First-principles data

Q: What does r²SCAN+rVV10 give for a parallel-plate capacitor of wurtzite-type Al0.67Sc0.33N(0001) with both Mo(110) plates grounded (8 cation planes thick, ordered alloy with zigzag chains of the rarer cation, bcc Mo strained to fit the film, abrupt single-domain model, with Sc in place of all the outermost cations at its top interface, polarized away from the top interface) (remark: not checked against measurements)?
A: The out-of-plane lattice strain in the center of the film relative to bulk under the same in-plane strain is 1.1 % and the mean out-of-plane polar cation–anion displacement δz in the bulk crystal is 0.50 Å.

Q: What does r²SCAN+rVV10 give for the reaction Si-O + NH3 → Si-NH2 + H-O of one molecule with one Si-O bond in amorphous ZrSiO4 (at one 1.67 Å bond picked for a low transition state, with the attacked Si bonded to 4 O, and the leaving O to 1 Si and 2 Zr at angles of 98° and 105° to the bond, with the molecule beside it, before it reacts) (remark: a learned potential made the glass; other bonds change too)?
A: The attacked-Si Bader charge is 3.21 e, the partial charge (Bader) on the leaving O is -1.48 e, the atoms-in-molecules (AIM) net charge of the molecule's nitrogen is -1.40 e and the net atomic charge of the transferred H from Bader analysis is 0.48 e.

Task: estimate the transition-state theory with Eckart tunneling on PW6B95-D3(BJ)//ωB97X-D3(BJ) result for the gas-phase ligand exchange Ir(Me-amd)(CO)2 + AlH3 → IrH(CO)2 + AlH2(Me-amd) (Me-amd: N,N'-dimethylacetamidinate) (remark: not checked against measurements; in ωB97M-V at 300 °C it's limited by collisions, so only an upper bound; one step's saddle wasn't found in DFT; part of the path wasn't followed, so the barrier may be higher; overstated, as the saddle lies below the reactants; the pair may be trapped as a complex).
Answer: log10 of the high-pressure-limit rate constant (cm³ molecule⁻¹ s⁻¹) at 100 °C -9.4, log10 of the high-pressure-limit rate constant (cm³ molecule⁻¹ s⁻¹) at 200 °C -9.3, log10 of the high-pressure-limit rate constant (cm³ molecule⁻¹ s⁻¹) at 300 °C -9.3 and log10 of the high-pressure-limit rate constant (cm³ molecule⁻¹ s⁻¹) at 400 °C -9.3

Q: What does HSE06 (partly with r²SCAN force constants) + T-matrix and Boltzmann transport give for B-site Zr in BN [F-43m] (1 × 10²⁰ cm⁻³ neutral defects, each with 1 unpaired spin, at 300 K within the RTA) (remark: the same calculation in r2SCAN missed its lab check; leaves out scattering by the defect's spin or reorientation; from a small supercell, whose images affect the defect strongly; the force constants are rough)?
A: The phonon frequency at 50% cumulative lattice thermal conductivity is 12 THz and the MFP at the 50% point of the phonon thermal conductivity accumulation function is 80 nm.

Task: estimate the rev-vdW-DF2 result for the band of the N-C stretch of CH2 bonded to C and N (mixed with the C-C stretch of CH3 bonded to C; the lower in wavenumber of 2 such; one mode per cell) at the reacting site after the step Si-H* + Hf(NEtMe)4 → Si-Hf(NEtMe)3* + HNEtMe on Si0.5Ge0.5(100)-(2×1) with the single dangling bond of every dimer atom passivated by H (1.2 nm² per periodic cell) (remark: one random arrangement of the alloy; the product may have lower forms).
Answer: mean length of the bonds involved in the stretch 1.462 Å

Task: estimate the binary-encounter-Bethe (BEB) theory on G0W0 levels//ωB97X-D3(BJ) result for gaseous Si(OH)2(OMe) (name: dihydroxo(methoxo)silicon) (remark: not checked against measurements).
Answer: total cross section for ionization by electron impact at 70 eV 11.5 Å², total cross section for ionization by electron impact at 100 eV 11.5 Å², total cross section for ionization by electron impact at 200 eV 9.52 Å², total cross section for ionization by electron impact at 500 eV 5.78 Å² and total cross section for ionization by electron impact at 1000 eV 3.55 Å²

Q: What does DD-r²SCAN give for the Si-Nb pair (Si_Hf–Nb_Hf) in monoclinic HfO2 [P21/c] (ground-state structure at each charge state q) (remark: the supercell may bias an open shell's anisotropy; not checked against measurements)?
A: The algebraically smallest eigenvalue of Pij, the elastic dipole tensor, in the 0 charge state (positive if the crystal expands) is -19.7 eV, the second-largest principal component of the elastic dipole tensor for charge state 0 (positive if the defect expands the lattice) is 2.1 eV and the highest principal component of the elastic dipole tensor, P_max (charge state 0, positive for expansion of the host) is 4.5 eV.

Q: What does LAK on r²SCAN geometries give for a Zn atom (bonded to 3 O; to 4 O without the defect; 4.00 Å from the defect) at an O vacancy holding one H (charge +1; as H on metal; the missing O was bonded to 1 In and 3 Zn; nearest metals In at 1.8 Å, Zn at 2.1 Å, Zn at 2.2 Å, Zn at 2.2 Å and In at 3.3 Å) in amorphous In-Zn oxide (In:Zn = 1:3) (remark: such values missed their lab check; a learned potential made the glass)?
A: The ⁶⁷Zn quadrupolar coupling constant C_Q is 41.9 MHz.

Task: estimate the r²SCAN on HSE06 geometries result for the Si-N pair (Si_Hf–N_O) in zircon-type HfSiO4 (charge 0, spin 1/2, about Cs symmetry, nucleus: Si with 3 O at 1.63 to 1.64 Å and 1 N at 1.78 Å, 1.78 Å from the atom with the most spin) (remark: the isotropic part lacks core polarization).
Answer: Si-29 contact hyperfine constant 35.7 MHz and ²⁹Si anisotropic HFCC A_aniso (A∥ = A_iso + 2A_aniso) 1.17 MHz

Q: What does r2SCAN give for InAs (F-43m) with Sc on 3.12% of the In sites (5.6×10²⁰ cm⁻³) (periodic array of neutral dopants, at the undoped r2SCAN+rVV10 lattice, no spin-orbit coupling) (remark: not checked against measurements)?
A: The center of gravity of the scandium d level in the conduction band referenced to the valence band maximum is 2.01 eV, the energy above the valence band edge of the bottom of the conduction-band Sc d level is 1.73 eV, the top of the Sc d states in the conduction band, measured from the valence band maximum is 2.58 eV, the Sc d-level occupancy (level in the CB) is 0.0 % and the fraction of the conduction-band Sc d level localized on Sc is 45 %.

Q: What does G0W0@ωB97X-D3(BJ)//ωB97X-D3(BJ) give for gaseous InCl2 (name: indium dichloride) (remark: not checked against measurements)?
A: The binding energy of occupied level 1, counted from the highest, with levels of like energy grouped is 9.2 eV, the binding energy of occupied level 2, counted from the highest, with levels of like energy grouped is 11.6 eV, the binding energy of occupied level 3, counted from the highest, with levels of like energy grouped is 11.9 eV, the binding energy of occupied level 4, counted from the highest, with levels of like energy grouped is 12.2 eV, the binding energy of occupied level 5, counted from the highest, with levels of like energy grouped is 12.8 eV and the binding energy of occupied level 6, counted from the highest, with levels of like energy grouped is 14.2 eV.

Q: What does HSE06 on r²SCAN geometries give for an O atom (bonded to 2 In, 1 Ga and 1 Zn; 2.63 Å from the defect) at interstitial H (charge -1; as a hydroxyl; nearest metals In at 2.6 Å, In at 2.6 Å, In at 2.6 Å, Ga at 2.7 Å and Zn at 2.9 Å) in amorphous In-Ga-Zn-O (In:Ga:Zn = 5:1:6) (remark: such values missed their lab check; a learned potential made the glass; it may ionize in a larger cell; metals trap two of the electrons, and in HSE06 such forms are almost never as stable as charge +1; includes a lasting rearrangement of the glass)?
A: The electric quadrupole coupling constant C_Q of the O-17 nucleus is 3.71 MHz.